Calculated properties

| formula | system | functional | remark | harmonic wavenumber [cm-1] |
|---|---|---|---|---|
| α-cristobalite SiO2(101) with 4.9 single silanols per nm² | gain peak (mostly the bend of OH bonded to Si) in the infrared difference spectrum (after less before, reacting groups only, field normal to the surface, 20 cm-1 line width) of the step O-Ru(EtCp)* + N2H4 → O-Ru(NHNH2)* + EtCpH (earlier: Ru(EtCp)(dmpd) binds at O-H and loses dmpd as Hdmpd; dmpd = 2,4-dimethylpentadienyl), 1.6 nm² cell | r2SCAN+rVV10 | such values missed their lab check in r2SCAN+rVV10; the product may have lower forms | 1257 |